Er6Cu16Al7 in Fm-3m; r²SCAN; CIE L* 80; CIELAB red-green coordinate a* 3; CIELAB b* (+ yellow, − blue) 6; C* (CIELAB color) 7
MgAu6Ge in I4/mmm; r²SCAN; CIE L* 83; CIELAB red-green coordinate a* 4; CIELAB b* (+ yellow, − blue) 2; C* (CIELAB color) 5
TiTa2Ge2 in P4/mbm; r²SCAN; CIE L* 77; CIELAB red-green coordinate a* 1; CIELAB b* (+ yellow, − blue) 7; C* (CIELAB color) 7
LaAg6Al2 in P4/mmm; r²SCAN; CIE L* 86; CIELAB red-green coordinate a* -1; CIELAB b* (+ yellow, − blue) 2; C* (CIELAB color) 3
Sr2Pd6SiSb in C2/m; r²SCAN; CIE L* 76; CIELAB red-green coordinate a* -1; CIELAB b* (+ yellow, − blue) -1; C* (CIELAB color) 1
LaMgAg4In2 in R-3m; r²SCAN; CIE L* 78; CIELAB red-green coordinate a* 4; CIELAB b* (+ yellow, − blue) 2; C* (CIELAB color) 4
Nb2V3Ir in P63/mmc; r²SCAN; CIE L* 83; CIELAB red-green coordinate a* -2; CIELAB b* (+ yellow, − blue) 3; C* (CIELAB color) 4
Dy2Ni3Si5 in Ibam; r²SCAN; CIE L* 75; CIELAB red-green coordinate a* 0.00; CIELAB b* (+ yellow, − blue) 0.00; C* (CIELAB color) 0.00
YRh3Ge2 in P6/mmm; r²SCAN; CIE L* 81; CIELAB red-green coordinate a* 4; CIELAB b* (+ yellow, − blue) 19; C* (CIELAB color) 20
ZrNbNi2Ge4 in P4mm; r²SCAN; CIE L* 78; CIELAB red-green coordinate a* 3; CIELAB b* (+ yellow, − blue) 0.00; C* (CIELAB color) 3
EuMn2O8 in P-3m1; r2SCAN+rVV10; CIE L* 59; CIELAB red-green coordinate a* -3; CIELAB b* (+ yellow, − blue) -6; C* (CIELAB color) 7
Ag3Zn2Al3 in P-1; r²SCAN; CIE L* 92; CIELAB red-green coordinate a* -1; CIELAB b* (+ yellow, − blue) 6; C* (CIELAB color) 6
SrPd4Si12 in Im-3; r²SCAN; CIE L* 79; CIELAB red-green coordinate a* 0.00; CIELAB b* (+ yellow, − blue) 1; C* (CIELAB color) 1
Pt in R-3m; r²SCAN; CIE L* 89; CIELAB red-green coordinate a* 0.00; CIELAB b* (+ yellow, − blue) 5; C* (CIELAB color) 5
La2Pt2Te in P4/mbm; r2SCAN+rVV10; CIE L* 73; CIELAB red-green coordinate a* 5; CIELAB b* (+ yellow, − blue) 0.00; C* (CIELAB color) 5
Sc5TeSe5 in C2/m; r²SCAN; CIE L* 47; CIELAB red-green coordinate a* -2; CIELAB b* (+ yellow, − blue) -18; C* (CIELAB color) 19
Ba3InTe2O9 in P-3m1; r²SCAN; CIE L* 51; CIELAB red-green coordinate a* -1; CIELAB b* (+ yellow, − blue) 18; C* (CIELAB color) 18
Ni2AuGa in P4/mmm; r²SCAN; CIE L* 81; CIELAB red-green coordinate a* 2; CIELAB b* (+ yellow, − blue) 6; C* (CIELAB color) 6
Pr8B7Cl7 in P-1; r²SCAN; CIE L* 63; CIELAB red-green coordinate a* 0.00; CIELAB b* (+ yellow, − blue) 1; C* (CIELAB color) 1
RhPt3Ge4 in Pm; r²SCAN; CIE L* 76; CIELAB red-green coordinate a* -1; CIELAB b* (+ yellow, − blue) -3; C* (CIELAB color) 3
Hf2PtAu3 in P4mm; r²SCAN; CIE L* 73; CIELAB red-green coordinate a* -2; CIELAB b* (+ yellow, − blue) -4; C* (CIELAB color) 4
Co2Ga2Sn in P-3m1; r²SCAN; CIE L* 71; CIELAB red-green coordinate a* 0.00; CIELAB b* (+ yellow, − blue) 2; C* (CIELAB color) 2
Li2B24C in P-4n2; r²SCAN; CIE L* 49; CIELAB red-green coordinate a* 7; CIELAB b* (+ yellow, − blue) 4; C* (CIELAB color) 8
Mg2IrAu in P4/mmm; r²SCAN; CIE L* 83; CIELAB red-green coordinate a* 0.00; CIELAB b* (+ yellow, − blue) 5; C* (CIELAB color) 5